First-principles data

compound	case	method	result
product complex (PC) for the ligand exchange W(CH₃)₃F₃(g) + Al(CH₃)₃(g) → W(CH₃)₄F₂(g) + Al(CH₃)₂F(g)	singlet	ωB97X-D3(BJ)	aluminum–fluorine distance for the bond that the reaction forms 1.81 angstrom; Mayer bond order for the aluminum–fluorine bond established in the course of the reaction 0.62
the gas-phase ligand exchange RuOF4 + AlH(CH3)2 → RuH(O)F3 + Al(CH3)2F	-	ωB97X-D3(BJ)	new Al–F bond length in the second product 1.67 angstrom; Mayer bond order (MBO) of the newly formed Al–F bond in the second product 1.06; Al Hirshfeld charge (product 2) 0.65 e
activated complex in the gas-phase protolytic reaction between AlCl₂F and HCl that yields AlCl₃ and HF	singlet path	ωB97X-D3(BJ)	d(Al–F) of the breaking bond 1.79 angstrom; MBO of the breaking Al–F bond 0.72; d(H–Cl) of the breaking bond 1.51 angstrom; MBO of the breaking H–Cl bond 0.55; Al···Cl separation in the nascent bond 2.29 angstrom; Mayer bond order of the incipient Al···Cl bond 0.70
the gas-phase protolysis Al(OH)2F + H2O → Al(OH)3 + HF	-	ωB97X-D3(BJ)	internuclear separation of the reacting Al–F bond in the first reactant 1.65 angstrom; Mayer bond order in reactant 1 of the Al–F bond involved in the reaction 1.10; Hirshfeld charge of Al in the first reactant 0.76 e; reacting H-O bond distance in reactant 2 0.96 angstrom; H-O Mayer BO (reacting bond, reactant 2) 1.00
gas-phase Nb(CH₃)₃F₂···Al(CH₃)₃ adduct formed prior to ligand exchange to Nb(CH₃)₄F and Al(CH₃)₂F	singlet	ωB97X-D3(BJ)	aluminum–fluorine distance for the bond that the reaction forms 1.97 angstrom; Mayer bond order for the aluminum–fluorine bond established in the course of the reaction 0.30
product complex (PC) for the ligand exchange SiH₂F₂(g) + AlH₃(g) → SiH₃F(g) + AlH₂F(g)	singlet	ωB97X-D3(BJ)	aluminum–fluorine distance for the bond that the reaction forms 1.69 angstrom; Mayer bond order for the aluminum–fluorine bond established in the course of the reaction 0.93